| compound | space group | functional | E_f [eV/atom] |
|---|---|---|---|
| ordered PdSn0.5Ge0.5 | Pmn2_1, #31 | SevenNet-0 (machine-learned potential) | -0.49 |
| Ni3Pd3Ge2Si | Pm, #6 | RPBE | -0.44 |